Within r²SCAN+rVV10, La2ZnNiS5 (space group #4) is found to have a magnetic moment of 0.00 μ_B/atom. ZrOSe (space group #62) was studied in r²SCAN+rVV10, where its theoretical direct gap Eg^dir equals 2.02 eV. YCoHfN3 (space group #8) was studied in r²SCAN, where its cell volume per atom equals 11.4 Å^3/atom. Within r²SCAN, V3S4 (space group Pnnm) is found to have a magnetic moment of 0.00 μ_B/atom. Within rVV10, tetradymite-type Sb2Te2S (space group R-3m) is found to have a ρ of 5.66 g/cc, an energy above the lowest-energy combination of other phases of -6 meV atom⁻¹ and a D(EF) of 0.00 per eV per atom. Within r²SCAN+rVV10, Fe4CoNiPd2Al8 (space group #139) is found to have an incompressibility of 154 GPa. Pd6In5 (space group #71) was studied in r²SCAN, where its cell volume per atom equals 18.3 Å^3/atom. Within r²SCAN+U, W2O3 (space group R-3c) is found to have a ρ of 11.84 g/cc. Within r²SCAN, the (101) surface of BaSrTi2O6 (space group P4/mmm) is found to have a surface energy per unit area of 1.22 J m⁻². MoCo3Ni3 (space group #59) was studied in r²SCAN, where its ρ equals 9.16 g/cc, its energy above the lowest-energy combination of other phases equals 176 meV atom⁻¹, its cohesive energy of the solid equals 4.68 eV/atom and its D(EF) equals 0.66 per eV per atom. Within r²SCAN, Ba3MgTe4 (space group #114) is found to have a magnetic moment of 0.00 μ_B/atom. Pd2CoSb (space group Fm-3m) was studied in PBEsol, where its theoretical bandgap equals 0.00 eV. Within r²SCAN, ZnAuF3 (space group P31m) is found to have a magnetic moment of 0.00 μ_B/atom. Within r²SCAN, Ti2MnIr (space group #123) is found to have a ρ of 10.20 g/cc, a cohesive energy of the solid of 5.58 eV/atom and a D(EF) of 0.201 per eV per atom. Na2BeO2 (space group Ibam) was studied in r²SCAN, where its ρ equals 2.85 g/cc, its energy above the lowest-energy combination of other phases equals -12 meV atom⁻¹ and its cohesive energy of the solid equals 4.40 eV/atom. Within r²SCAN+U, CuCoInO4 (space group Imma) is found to have a theoretical direct gap Eg^dir of 1.14 eV.